RuO₂(101)/Cu(111) interface / r2SCAN+rVV10 / ideal work of separation (W_sep) 1.99 J/m^2 / adhesion work (no more than twice the surface energy of the metal) 1.99 J/m^2 / Young contact angle θY 86 ° / interlayer distance at the interface 1.62 angstrom
P21/m Nb2Se3(10-1) on I-42d AgGaSe2(110) / r2SCAN+rVV10 (remark: this method failed a lab check: work of separation) / separation work 0.28 J/m^2
diamond(111)/V₃B₂ interface / DFT-r2SCAN / interface energy per unit area 4.28 J/m^2
a-AlO₀.₃₃N₀.₇₈ deposited on InAs / dielectric-dependent PBE0 (remark: a learned potential made the glass; this method failed its lab check) / computed insulator bandgap Eg 4.364 eV
O-terminated diamond(001)/CoAl interface / r2SCAN with HSE06 band edges (remark: this method failed its lab check) / n-type Schottky barrier 3.43 eV / p-type Schottky barrier 1.87 eV
interface between largely disordered Zn₃W and a-HfO₂, with 4.5 O/nm² at the interface / r2SCAN with HSE06 band edges (remark: a learned potential made the glass; doubtful) / p-type Schottky barrier 3.568 eV
I4₁/amd Sn(100) contact on F4̄3m DyNiSb(110) / r2SCAN+rVV10 with HSE06 band edges (remark: this method failed a lab check: a barrier's change between two metals on one substrate; 4f levels left out) / n-type Schottky barrier 0.32 eV / p-type Schottky barrier 0.11 eV
Fm-3m Au(100) on Fm-3m CsF(100) / r2SCAN+rVV10 / shortest film–substrate distance 3.88 angstrom / interface dipole Δ 0.63 eV
P-3m1 Ta2C(01-11) on Pmn21 Te2SO7(110) / r2SCAN+rVV10 with HSE06 band edges (remark: this method failed a lab check: a barrier's change between two metals on one substrate) / n-type Schottky barrier 1.06 eV / p-type Schottky barrier 3.77 eV
P4/mbm Nb₃B₂(100) deposited on Pm3̄m CsBr(110) / r2SCAN+rVV10 / shortest film–substrate distance 2.76 angstrom / interface dipole Δ 2.13 eV
c-BN(001)/LaS interface / DFT-r2SCAN / interface energy per unit area 3.80 J/m^2
H-terminated diamond(111)/ScRe₂ interface / r2SCAN with HSE06 band edges (remark: this method failed its lab check) / n-type Schottky barrier 3.30 eV / p-type Schottky barrier 2.00 eV
R3̄m KErS₂(0001)/P4̄2₁m BaS₃(101) interface / r2SCAN+rVV10 with HSE06 band edges (remark: 4f levels left out) / VBO (KErS₂ relative to BaS₃) -0.26 eV / CBO (KErS₂ relative to BaS₃) 0.49 eV
Fm3̄m Ir(110) deposited on Pnma InSbS₃(001) / r2SCAN+rVV10 (remark: this method failed a lab check: work of separation) / separation work 2.10 J/m^2
interface between crystalline HfN and a-ZrO₂ / DFT-r2SCAN (remark: a learned potential made the glass) / vacuum work function of the electrode cleaved from the insulator 2.803 eV / unrelaxed W_sep 3.304 J/m^2
In0.5Al0.25Ga0.25As/InP on InP(110) / HSE06 with spin–orbit coupling / CBO (InP relative to In₀.₅Al₀.₂₅Ga₀.₂₅As) 0.058 eV / VBO (In₀.₅Al₀.₂₅Ga₀.₂₅As relative to InP) 0.322 eV / computed Eg(In₀.₅Al₀.₂₅Ga₀.₂₅As) 1.004 eV / computed Eg(InP) 1.384 eV
Pmmn CuTe(001) on Pmc21 AlInN2(010) [wurtzite (10-10)] / r2SCAN+rVV10 / shortest film–substrate distance 2.82 angstrom / interface dipole Δ -0.05 eV
La₂O₃(0001)/Sb(0001) interface / r2SCAN+rVV10 / interlayer distance at the interface 2.95 angstrom
vertical WSeTe/MoSSe heterostructure of monolayers / HSE06 with r2SCAN's spin-orbit shift / computed Eg(MoSSe) 1.938 eV / computed Eg(WSeTe) 1.493 eV
Pnma Sr₃SiO(100) deposited on Fd3̄m Ge(110) / r2SCAN+rVV10 / separation work 1.79 J/m^2 / shortest film–substrate distance 2.30 angstrom / interface dipole Δ -2.57 eV
a-Al₀.₈Lu₀.₂O₁.₅ deposited on GaN / r2SCAN with hybrid band edges (remark: a learned potential made the glass) / VBO (GaN relative to Al₀.₈Lu₀.₂O₁.₅) 1.322 eV
a-Al₂Sn₂O₇ deposited on AlGaAs₂ / dielectric-dependent PBE0 (remark: a learned potential made the glass; this method failed its lab check) / computed insulator bandgap Eg 4.338 eV
MgSiN₂(010)/Ni(001) interface / r2SCAN+rVV10 / interlayer distance at the interface 1.66 angstrom
Pm3̄m TaIr₃(110) deposited on Fm3̄m ZrN(100) / r2SCAN+rVV10 / separation work 3.42 J/m^2 / shortest film–substrate distance 2.29 angstrom / Φ(TaIr₃) − Φ(ZrN) 2.50 eV